We ran r2SCAN+rVV10 on a C atom (bonded to F and 2 C; one of 2 alike) of intact adsorbed hexafluorobutadiene on bare TiN(100) (coverage 0.86 per nm²) (remark: partly dissociated, with a bond stretched by over 18%; at best metastable, as a reacted form is lower) and found that its bond length C-F is 1.34 Å, its shortest bond length C-C is 1.35 Å, its longest bond length C-C is 1.48 Å and its height above the adsorbate-free surface's top heavy atom is 3.2 Å.

When a C atom (bonded to F, and to 3 Ru of the surface) of intact adsorbed CF on uncovered (0001) face of ruthenium (coverage 0.99 × 10¹⁴ cm⁻²) is calculated with r2SCAN+rVV10, the bond length C-F is 1.33 Å, the bond length C-Ru (to the surface) is 2.01 Å and the height above the adsorbate-free surface's top heavy atom is 1.2 Å.